## AgGaNb₂S₅ (Pca2₁)
r²SCAN+rVV10 results
density: 5.06 g/cm^3
signed distance to the hull of all other phases (positive above): 44 meV/atom
cohesive energy: 4.89 eV per atom

## (010) La₂Mo₂O₉ surface (P1)
r²SCAN results
specific surface energy: 0.5 J/m²

## Na2TeO3 (P21/c), (100) surface
r²SCAN results
ionization potential (IP): 5.0 eV

## RbCeHgO3 (P-62m)
r²SCAN results
formation energy: -2.0 eV per atom

## LaMnHfO₅ (Cc)
r²SCAN+U results
formation energy: -3.2 eV per atom

## Mg₄SnB₂ (Cm)
r²SCAN results
signed distance to the hull of all other phases (positive above): 54 meV/atom
density of states at the Fermi energy: 0.30 per eV per atom

## ordered K₀.₇₅Li₀.₂₅Ge (Pnma)
HSE results
formation energy: -0.2 eV per atom

## Fe₂SBr₂ (Pc)
r²SCAN+rVV10 results
calculated smallest direct band-gap energy Eg,dir: 0.78 eV

## ScCuSn (F-43m)
r²SCAN results
density: 6.34 g/cm^3
signed distance to the hull of all other phases (positive above): -134 meV/atom
cohesive energy: 4.33 eV per atom
density of states at the Fermi energy: 0.14 per eV per atom

## Hf₂TiN₄ (Cmc2₁)
r²SCAN+rVV10 results
density: 9.91 g/cm^3
signed distance to the hull of all other phases (positive above): 31 meV/atom
cohesive energy: 7.21 eV per atom
density of states at the Fermi energy: 0.02 per eV per atom

## GeSe₂ (C2/m), spin-restricted
r²SCAN+rVV10 results
volume: 27 Å^3/atom

## HgIn₂S₄ (Fd-3m)
r²SCAN+rVV10 results
magnetization M: 0.0 μB/atom